Calculated properties

formula & space group & case & functional & surface formation energy [J m⁻²] \\
\hline
BaZrO$_{3}$ (barium zirconate) & Imma, orthorhombic & (001) surface plane & r2SCAN+rVV10 & 1.53 \\
Ho$_{2}$Rh$_{3}$Sn$_{5}$(010) slab & Cmc2$_{1}$, orthorhombic & - & DFT-r2SCAN & 1.03 \\
La2SeS2 & P-3m1 & (01-13) surface & DFT-r2SCAN & 0.61 \\
MgCdSn2P4 & I-4 & (211) surface & r2SCAN+rVV10 & 0.90 \\
MgZr$_{2}$Ga$_{2}$(211) slab & P4/mbm, tetragonal & - & DFT-r2SCAN & 1.75 \\
Sm2MgSe4 & Fd-3m & (311) surface & DFT-r2SCAN & 0.64 \\
CoRu$_{6}$Si(111) slab & P4/mmm, tetragonal & - & DFT-r2SCAN & 2.36 \\
La$_{2}$Al$_{7}$(31$\bar{2}$) slab & C2/m, monoclinic & - & DFT-r2SCAN & 0.88 \\